Computed values

Q: What does r2SCAN+rVV10 give for Cu1 O4 Pa1 (space group P4/nmm, no. 129)?
A: The atomic volume is 13 Å^3/atom.

Task: estimate the DFT (PBE) result for DyOsB2 (space group Pnma).
Answer: E_f -0.6 eV per atom

Q: What does DFT (r2SCAN) give for C1 F1 La1 O3 (space group P6̄2m, no. 189)?
A: The atomic volume is 12 Å^3/atom.

Q: What does DFT (r2SCAN) give for Cr1 Cu1 Hf1 Se4 (space group Imma, no. 74)?
A: The atomic volume is 22 Å^3/atom.

Q: What does DFT (r2SCAN) give for Ga4 S4 Si1 (space group I4̄, no. 82)?
A: The shear modulus μ is 32 GPa and the Young's modulus is 78 GPa.

Q: What does DFT (r2SCAN) give for Al3 Fe2 Ga1 (space group P4mm, no. 99) (without spin polarization)?
A: The E_f is -0.2 eV per atom.

Q: What does r2SCAN+U+rVV10 give for I4 K2 Mn1 (space group P2₁/m, no. 11)?
A: The maximum local magnetic moment is 4.50 Bohr magnetons, the Js is 0.00 T and the energy gain of the FM state over the most stable alternative spin configuration is -1 meV per magnetic atom.

Q: What does DFT (r2SCAN) give for Ge2 Li1 O6 Tl1 (space group P3̄1c, no. 163)?
A: The E_f is -1.6 eV per atom.